- CaV₀.₆₂₅Zr₀.₃₇₅O₃ (Pnma, No. 62), random alloy: r²SCAN+U mean nearest neighbour distances (V–O) 1.95 Å, mean nearest neighbour distances (Zr–O) 2.08 Å